We ran RPBE on rescaled r2SCAN geometries on a free-standing [100] nanowire (d = 1.71 nm) of nickel monoaluminide (Pm-3m) (wire stoichiometry Al28Ni28, 56 atoms in the 1D unit cell, temperature 300 K, axial current flow) (remark: not checked against measurements) and found that its ballistic conductance G_b is 23.7 G₀, its ballistic conductance per unit area is 0.772 ×10¹⁵ S/m², its ballistic conductance per unit area relative to bulk is 0.799 and its conductivity normalised by its bulk value at the same constant τ is 0.432.

When a free-standing [100] nanowire (d = 1.26 nm) of molybdenum disilicide (I4/mmm) (wire stoichiometry Mo10Si20, 30 atoms in the 1D unit cell, temperature 300 K, axial current flow) is calculated with RPBE on rescaled r2SCAN geometries (remark: not checked against measurements), the ballistic Landauer conductance at μ − E_F = -0.2 eV is 8.12 G₀, the ballistic Landauer conductance at μ − E_F = -0.1 eV is 7.84 G₀, the ballistic Landauer conductance at μ − E_F = +0.1 eV is 7.00 G₀ and the ballistic Landauer conductance at μ − E_F = +0.2 eV is 6.82 G₀.

We ran PBEsol on rescaled r2SCAN geometries on a free-standing 1.16 nm diameter [110] nanowire of RhSi (P213) (54 atoms per repeat, as Rh27Si27, 300 K, current along the wire) (remark: not checked against measurements) and found that its ballistic Landauer conductance at μ − E_F = -0.2 eV is 1.88 G₀, its ballistic Landauer conductance at μ − E_F = -0.1 eV is 2.47 G₀, its ballistic Landauer conductance at μ − E_F = +0.1 eV is 2.56 G₀ and its ballistic Landauer conductance at μ − E_F = +0.2 eV is 2.27 G₀.

We ran RPBE on rescaled r2SCAN geometries on a free-standing [100] nanowire (d = 0.6 nm) of copper dialuminide (I4/mcm) (wire stoichiometry Al8Cu4, 12 atoms in the 1D unit cell, temperature 300 K, axial current flow) (remark: not checked against measurements; partly reconstructed from the ideal cut) and found that its ballistic Landauer conductance at μ − E_F = -0.2 eV is 2.89 G₀, its ballistic Landauer conductance at μ − E_F = -0.1 eV is 3.22 G₀, its ballistic Landauer conductance at μ − E_F = +0.1 eV is 2.91 G₀ and its ballistic Landauer conductance at μ − E_F = +0.2 eV is 3.87 G₀.

We ran RPBE on rescaled r2SCAN geometries on a free-standing 1.07 nm diameter [100] nanowire of Au (Fm-3m) (21 atoms per repeat, 300 K, current along the wire) (remark: not checked against measurements) and found that its ballistic conductance G_b is 10.7 G₀, its ballistic conductance per unit area is 0.896 ×10¹⁵ S/m², its ballistic conductance per unit area relative to bulk is 1.07 and its conductivity normalised by its bulk value at the same constant τ is 0.917.

We ran r²SCAN on a free-standing [100] nanowire (d = 1.23 nm) of iridium (Fm-3m) (32-atom repeat unit, axial transport at 300 K) (remark: not checked against measurements) and found that its ballistic conductance G_b is 15.2 G₀, its ballistic conductance per unit area is 0.993 ×10¹⁵ S/m², its ballistic conductance per unit area relative to bulk is 0.491 and its conductivity normalised by its bulk value at the same constant τ is 0.236.

We ran RPBE on rescaled r2SCAN geometries on a free-standing [100] nanowire (d = 0.55 nm) of aluminum (Fm-3m) (6-atom repeat unit, axial transport at 300 K) (remark: not checked against measurements; partly reconstructed from the ideal cut) and found that its ballistic Landauer conductance at μ − E_F = -0.2 eV is 5.00 G₀, its ballistic Landauer conductance at μ − E_F = -0.1 eV is 5.00 G₀, its ballistic Landauer conductance at μ − E_F = +0.1 eV is 5.64 G₀ and its ballistic Landauer conductance at μ − E_F = +0.2 eV is 6.06 G₀.

When a free-standing [0001] nanowire (d = 0.65 nm) of niobium disilicide (P6_222) (wire stoichiometry Nb5Si10, 15 atoms in the 1D unit cell, temperature 300 K, axial current flow) is calculated with PBEsol + non-self-consistent spin-orbit coupling on rescaled r2SCAN geometries (remark: not checked against measurements; partly reconstructed from the ideal cut), the ballistic conductance G_b is 2.59 G₀, the ballistic conductance per unit area is 0.607 ×10¹⁵ S/m², the ballistic conductance per unit area relative to bulk is 1.73 and the conductivity normalised by its bulk value at the same constant τ is 1.30.

We ran PBEsol + non-self-consistent spin-orbit coupling on rescaled r2SCAN geometries on a free-standing [111] nanowire (d = 0.96 nm) of rhodium aluminide (Pm-3m) (wire stoichiometry Al14Rh14, 28 atoms in the 1D unit cell, temperature 300 K, axial current flow) (remark: not checked against measurements) and found that its ballistic Landauer conductance at μ − E_F = -0.2 eV is 1.78 G₀, its ballistic Landauer conductance at μ − E_F = -0.1 eV is 3.13 G₀, its ballistic Landauer conductance at μ − E_F = +0.1 eV is 2.80 G₀ and its ballistic Landauer conductance at μ − E_F = +0.2 eV is 2.92 G₀.

We ran PBEsol on rescaled r2SCAN geometries on a free-standing [111] nanowire (d = 0.94 nm) of molybdenum (Im-3m) (12-atom repeat unit, axial transport at 300 K) (remark: not checked against measurements; functionals differ widely on its moments; the k-mesh may miscount a channel) and found that its ballistic conductance G_b is 10.6 G₀, its ballistic conductance per unit area is 1.21 ×10¹⁵ S/m², its ballistic conductance per unit area relative to bulk is 0.937 and its conductivity normalised by its bulk value at the same constant τ is 0.547.

We ran r²SCAN on a free-standing [111] nanowire (d = 0.96 nm) of ruthenium aluminide (Pm-3m) (wire stoichiometry Al14Ru14, 28 atoms in the 1D unit cell, temperature 300 K, axial current flow) (remark: not checked against measurements; magnetic here, unlike the bulk, perhaps spuriously; functionals differ widely on its moments) and found that its ballistic conductance G_b is 4.79 G₀, its ballistic conductance per unit area is 0.515 ×10¹⁵ S/m², its ballistic conductance per unit area relative to bulk is 0.371, its conductivity normalised by its bulk value at the same constant τ is 0.198 and its relative contribution of the majority spin channel to the total ballistic conductance is 42 %.

We ran PBEsol on rescaled r2SCAN geometries on a free-standing [0001] nanowire (d = 0.45 nm) of palladium silicide (P-62m) (wire stoichiometry Pd2Si2, 4 atoms in the 1D unit cell, temperature 300 K, axial current flow) (remark: not checked against measurements; partly reconstructed from the ideal cut; gapped, so only thermal carriers conduct and the value is very unsure) and found that its ballistic conductance G_b is 0.0012 G₀, its ballistic conductance per unit area is 0.0006 ×10¹⁵ S/m², its ballistic conductance per unit area relative to bulk is 0.0012 and its conductivity normalised by its bulk value at the same constant τ is 0.0002.